Calculations on Co2GaGe2 (P-3m1) with PET-OMat-S (machine-learned potential) yield a heat of formation of -0.20 eV atom⁻¹. Calculations on ordered CuGaSe0.5Te1.5 (C2) with LDA yield a cell volume per atom of 24.6 Å3/atom. With HSE06, we obtain for Ca3O7Ti2 (I4/mmm) a cell volume per atom of 12.0 Å3/atom. Calculations on Na2SbScSe4 (P2/m) with PBEsol yield an isotropic shear modulus μ (Hill approximation) of 26.11 GPa, an isotropic Young's modulus in the Voigt–Reuss–Hill (VRH) scheme of 64.99 GPa, a Hill-averaged Poisson ratio of 0.245, a polycrystalline longitudinal sound velocity of 4.106 km s⁻¹ and an aggregate shear-wave velocity V_S of 2.387 km s⁻¹. Calculations on IrSi2Ti2 (Immm) with LAK yield a cell volume per atom of 15.0 Å3/atom. Calculations on ClH2I3Y2 (P3m1) with LDA yield a hole effective mass (harmonic mean over directions) of 1.207 m_0, an isotropic shear modulus μ (Hill approximation) of 19.06 GPa, an isotropic Young's modulus in the Voigt–Reuss–Hill (VRH) scheme of 47.59 GPa, a C11 of 108.5 GPa and a C12 of 25.65 GPa. With r2SCAN, we obtain for MgSe2 (Pnnm) (using the MgTe2 cell parameters) (remark: without LO-TO splitting) a maximum zone-center phonon frequency (no LO-TO splitting) of 237 cm⁻¹. With PBEsol, we obtain for B20 NiSi (P2_13) (-1% biaxial strain parallel to (001)) a mean density of states in a window of roughly ±0.2 eV centred on E_F of 0.327 states/eV per atom, an E_strain of 1.422 meV/atom and a mean biaxial stress (tension positive) of -1.678 GPa. With PBEsol+D3(BJ), we obtain for ordered Cs0.5RbNa1.5As (R-3m) a heat of formation of -0.41 eV atom⁻¹. With PET-OMAD-S (machine-learned potential), we obtain for Ag3Bi6Ni2Pt (R-3) (+0.5% biaxial strain parallel to (0001)) a cell volume per atom of 22.7 Å3/atom. With PET-OMat-S (machine-learned potential), we obtain for BeSe2 (Pa-3) a cell volume per atom of 17.5 Å3/atom. With r2SCAN, we obtain for Br6KNaTe (P312) (under uniaxial strain of -0.5% in the [11-20] direction) an orientationally averaged electronic relative permittivity ε_r,∞ of 3.348 and a mean long-wavelength refractive index of 1.830.